## ReZrSe₄, 2D slab, using the MoReSe₄ cell parameters
DFT-PBE results
workfunction: 5.20 eV

## GaIn₃Se₃S (space group P3m1), biaxial ε∥ = +2.4%, (0001) plane
PBE+D3(BJ) results
energy difference ΔE with respect to the unstrained lattice: 7.409 meV atom⁻¹
average in-plane stress (σxx + σyy)/2 (tensile > 0): 1.842 GPa